DD-PBE0 on HSE06 geometries predicts that a Zn-on-In antisite in monoclinic IGZO in P2/m (Ga and Zn ordered in rows, charge 0, spin 1/2, on the In site with 6 O at a mean 2.19 Å, about C2h symmetry, nucleus: Zn with 6 O at 2.04 to 2.29 Å, part of the defect, 2.04 Å from the atom with the most spin) (remark: the isotropic part lacks core polarization) has an isotropic part of the zinc-67 hyperfine coupling of -99.1 MHz and a ⁶⁷Zn anisotropic hyperfine constant b (A∥ = a + 2b) of -15.3 MHz.

DFT-HSE06 predicts that the O self-interstitial in zinc oxide (charge +1, spin 1/2, about C1 symmetry, nucleus: Zn with 4 O at 1.97 to 1.98 Å, 2.92 Å from the atom with the most spin) (remark: the isotropic part lacks core polarization) has an isotropic part of the zinc-67 hyperfine coupling of -1.23 MHz and a ⁶⁷Zn anisotropic hyperfine constant b (A∥ = a + 2b) of 0.22 MHz.